DFT results

V2WCr2 [Cmcm]
functional: r2SCAN
electrons per atom (filled shells, V 3d): 3.9
band centre from the Fermi level (filled shells, V 3d): -1.56 eV
electrons per atom (filled shells, W 5d): 5.0
band centre from the Fermi level (filled shells, W 5d): -2.57 eV
electrons per atom (filled shells, Cr 3d): 5.2
band centre from the Fermi level (filled shells, Cr 3d): -1.71 eV

La3MnSe6 [Cmc21]
functional: r²SCAN+rVV10
calculated whole band gap of the insulating spin: 2.21 eV

Ba2Co4Ge3As [Amm2]
functional: r2SCAN
electrons per atom (filled shells, Ge 4p): 3.4
band centre from the Fermi level (filled shells, Ge 4p): -2.90 eV
electrons per atom (filled shells, As 4s): 1.7
band centre from the Fermi level (filled shells, As 4s): -11.67 eV
electrons per atom (filled shells, As 4p): 4.1
band centre from the Fermi level (filled shells, As 4p): -3.86 eV

SrAu2Al [Pnma]
functional: r2SCAN
permittivity at 633 nm (ε1): -6.2
permittivity at 633 nm (ε2): 16

Nb2Ru3Al [Cmmm]
functional: r2SCAN
quadrupole coupling size (Al): 3.42 MHz
highest NQR line (Al): 1.03 MHz

Rb3K4AgBr8 [C2/m]
functional: r²SCAN+rVV10
nearest neighbours (Ag–Br): 2.98 Å
nearest neighbours (K–Br): 3.21 Å
nearest neighbours (Rb–Br): 3.33 Å

ZrCu3 [Pmmn]
functional: r2SCAN
resistivity times mean free path along worst axis: 17.3 ×10⁻¹⁶ Ω m²

Ni(UO2)2(AsO4)2·12H2O [P-1]
functional: r²SCAN+U+rVV10
site moments (Ni): 1.74 μB

ZnCrAs2O7 [P21/c]
functional: r²SCAN+U
hole mass (at 19° from the normal to the ab plane): 7.4 m_e

B2 NiIn
functional: r2SCAN
plasma frequency: 7.02 eV
rms Fermi velocity: 8.18 ×10⁵ m/s
resistivity times mean free path: 8.20 ×10⁻¹⁶ Ω m²

BiFe2Si2O9 [P1]
functional: r²SCAN+U+rVV10
elastic constant (C11): 218 GPa
elastic constant (C12): 74.0 GPa
elastic constant (C13): 19.2 GPa
elastic constant (C22): 215 GPa
elastic constant (C23): 18.3 GPa
elastic constant (C33): 72.2 GPa

Pt4AuIn [P21/m]
functional: r2SCAN
unscreened plasma energy of free electrons: 5.11 eV
least unscreened plasma energy over polarisations: 4.52 eV
lowest plasmon: 23.00 eV
plasmonic quality −ε1/ε2 at 633 nm: 0.52
sunlight absorbed by an opaque piece: 32 %
daylight through a 10 nm film: 24 %

Mg2VRh5B2 [P4/mbm]
functional: r2SCAN
states at the Fermi level: 0.27 per eV per atom

Ag3InF6 [P21/c]
functional: r²SCAN shifted to the HSE06 gap
calculated onset above band gap: 0.63 eV
onset of direct absorption at 10 per μm: 5.94 eV
direct absorption at 589 nm: 0.00 per μm
efficiency of an ideal solar cell 0.5 μm thick by direct absorption: 2.5 %

Ag2Ga2Bi [I4/mmm]
functional: r2SCAN
calculated band gap with spin-orbit coupling: 0.00 eV

Rb2CoFeS4 [Fddd]
functional: HSE06
calculated band gap: 1.44 eV